First-principles data

Task: estimate the TASK result for the (110) facet of RbKNaSb (F4̄3m) (11.5 Å thick film).
Answer: CBM depth below vacuum 0.46 eV

Q: What does PBEsol give for the (100) surface of KFeAgF6 (C2) (5.9 Å film)?
A: The CBM depth below vacuum is 6.38 eV.

Q: What does vdW-DF give for the (101) facet of CaCl₂ (calcium chloride) (P4₂/mnm) (13.9 Å thick film)?
A: The CBM depth below vacuum is 2.11 eV.

Q: What does PBEsol give for the (112̄0) facet of BaHfP₂ (R3̄m) (3.9 Å thick film)?
A: The CBM depth below vacuum is 2.88 eV.

Task: estimate the r2SCAN result for the (001) facet of Ag₂SeO₄ (silver selenate) (Fddd) (6.3 Å thick film).
Answer: CBM depth below vacuum 5.29 eV

Task: estimate the r2SCAN result for the (001) surface of ZrSnO4 (C2/c) (3.8 Å film).
Answer: CBM depth below vacuum 3.71 eV

Task: estimate the HSE06 result for the (112̄0) facet of MgPb₄S₂Se₃ (R3m) (4.2 Å thick film) (remark: doubtful: the cells may differ in a second way, such as a distortion that only some of them made, so their differences needn't come from the stated change).
Answer: CBM depth below vacuum 2.76 eV

Task: estimate the vdW-DF-C09 result for the (100) surface of Sr2Zn3As2O2 (I4/mmm) (8.1 Å film).
Answer: CBM depth below vacuum 3.13 eV